Calculated properties

Within LDA, the point defect V(H)^{×} (site 2 of 2) in Li3RhH4 in Cmcm (48-atom cell) is found to have a calculated E_LUMO − E_HOMO of 0.091 eV.